Simulation summary

non-crystalline In-Zn oxide of metal composition In:Zn = 1:2, Zn atom (bonded to 4 O; 3.79 Å from the defect) at an O vacancy holding two H (charge +2; as one H on metal and a hydroxyl; the missing O was bonded to 2 In and 2 Zn; nearest metals In at 2.1 Å, Zn at 2.1 Å, Zn at 2.4 Å, In at 2.8 Å and Zn at 3.0 Å) by HSE06 on r2SCAN geometries (remark: such values missed their lab check; a learned potential made the glass; the sign means little, as η is near 1) → ⁶⁷Zn quadrupolar coupling constant C_Q -16.8 MHz
non-crystalline In-Zn oxide of metal composition In:Zn = 1:3, Zn atom (bonded to 4 O at 1.89 to 2.00 Å), defect-free, quenched sample 5 by r2SCAN with semicore states (remark: such values missed their lab check; a learned potential made the glass) → ⁶⁷Zn quadrupolar coupling constant C_Q -22.5 MHz
non-crystalline Ga-Zn oxide of metal composition Ga:Zn = 1:5, Zn atom (bonded to 4 O at 1.96 to 2.17 Å), defect-free, quenched sample 7 by LAK on r2SCAN geometries (remark: such values missed their lab check; a learned potential made the glass) → ⁶⁷Zn quadrupolar coupling constant C_Q 27.1 MHz
amorphous Ga-Zn oxide (Ga:Zn = 2:1), Zn atom (bonded to 4 O at 1.95 to 2.09 Å), defect-free, quenched sample 4 by LAK on r2SCAN geometries (remark: such values missed their lab check; a learned potential made the glass) → ⁶⁷Zn quadrupolar coupling constant C_Q 13.4 MHz
non-crystalline Ga-Zn oxide of metal composition Ga:Zn = 1:1, Zn atom (bonded to 4 O at 1.94 to 1.99 Å), defect-free, quenched sample 7 by LAK on r2SCAN geometries (remark: such values missed their lab check; a learned potential made the glass; the sign means little, as η is near 1) → ⁶⁷Zn quadrupolar coupling constant C_Q -6.5 MHz
non-crystalline Ga-Zn oxide of metal composition Ga:Zn = 1:2, Zn atom (neighbours O at 1.92, 2.01 and 2.02 Å; H at 1.60 Å; nearest metal Zn at 2.80 Å; 1.6 Å from the defect) at interstitial H (charge -1; as H on metal; nearest metals Zn at 1.6 Å, Zn at 1.7 Å, Ga at 2.7 Å, Zn at 3.0 Å and Ga at 3.5 Å) by r2SCAN meta-GGA (remark: such values missed their lab check; a learned potential made the glass; usually not the lowest form at this charge; includes a lasting rearrangement of the glass) → ⁶⁷Zn quadrupolar coupling constant C_Q -17.7 MHz, electric field gradient asymmetry parameter 0.29
non-crystalline In–Ga–Zn oxide with [In]:[Ga]:[Zn] = 3:1:2, Zn atom (neighbours O at 1.95, 2.02 and 2.03 Å; H at 1.75 Å; nearest metal In at 2.93 Å; 1.74 Å from the defect) at an O vacancy holding one H (charge -1; as H on metal; the missing O was bonded to 1 In and 3 Zn; nearest metals Zn at 1.7 Å, Zn at 1.9 Å, In at 2.0 Å, Zn at 2.1 Å and Zn at 3.3 Å) by r2SCAN meta-GGA (remark: such values missed their lab check; a learned potential made the glass; it may ionize in a larger cell; metals trap two of the electrons, and in HSE06 such forms are almost never as stable as charge +1) → ⁶⁷Zn quadrupolar coupling constant C_Q -15.4 MHz, electric field gradient asymmetry parameter 0.83
non-crystalline In–Ga–Zn oxide with [In]:[Ga]:[Zn] = 1:4:1, Zn atom (bonded to 4 O; 3.64 Å from the defect) at an O vacancy holding one H (charge +1; as H on metal; the missing O was bonded to 1 In, 1 Ga and 1 Zn; nearest metals Ga at 2.1 Å, Zn at 2.1 Å, In at 2.7 Å, Ga at 2.7 Å and Zn at 3.1 Å) by r2SCAN meta-GGA (remark: such values missed their lab check; a learned potential made the glass) → ⁶⁷Zn quadrupolar coupling constant C_Q 21.8 MHz, electric field gradient asymmetry parameter 0.77
amorphous In-Zn oxide (In:Zn = 1:5), Zn atom (bonded to 4 O and 1 H; to 5 O without the defect; 1.70 Å from the defect) at an O vacancy holding one H (charge -1; as H on metal; the missing O was bonded to 4 Zn; nearest metals Zn at 1.7 Å, Zn at 1.8 Å, Zn at 1.9 Å, Zn at 2.1 Å and Zn at 3.2 Å) by HSE06 on r2SCAN geometries (remark: such values missed their lab check; a learned potential made the glass; it may ionize in a larger cell; metals trap two of the electrons, and in HSE06 such forms are almost never as stable as charge +1) → ⁶⁷Zn quadrupolar coupling constant C_Q 9.0 MHz
amorphous In-Ga-Zn oxide (In:Ga:Zn = 5:1:6), Zn atom (bonded to 4 O; 3.97 Å from the defect) at interstitial H (charge -1; as a hydroxyl; nearest metals Zn at 2.3 Å, Zn at 2.4 Å, Zn at 2.5 Å, In at 2.9 Å and Zn at 2.9 Å) by r2SCAN meta-GGA (remark: such values missed their lab check; a learned potential made the glass; it may ionize in a larger cell; metals trap two of the electrons, and in HSE06 such forms are almost never as stable as charge +1; includes a lasting rearrangement of the glass) → ⁶⁷Zn quadrupolar coupling constant C_Q 19.1 MHz, electric field gradient asymmetry parameter 0.12
non-crystalline In–Ga–Zn oxide with [In]:[Ga]:[Zn] = 1:1:2, Zn atom (bonded to 4 O at 1.95 to 2.05 Å), defect-free, quenched sample 7 by LAK on r2SCAN geometries (remark: such values missed their lab check; a learned potential made the glass) → ⁶⁷Zn quadrupolar coupling constant C_Q 21.7 MHz
amorphous In-Ga-Zn oxide (In:Ga:Zn = 1:1:4), Zn atom (bonded to 4 O; 3.97 Å from the defect) at an O vacancy with one H 3.8 Å away (charge -1; as H on metal; the missing O was bonded to 1 In, 1 Ga and 2 Zn; the metals nearest to the vacant site are Zn at 1.6 Å, In at 1.6 Å, Zn at 2.1 Å, Zn at 2.4 Å and Ga at 2.9 Å) by HSE06 on r2SCAN geometries (remark: such values missed their lab check; a learned potential made the glass; it may ionize in a larger cell; metals trap two of the electrons, and in HSE06 such forms are almost never as stable as charge +1; the sign means little, as η is near 1) → ⁶⁷Zn quadrupolar coupling constant C_Q -31.9 MHz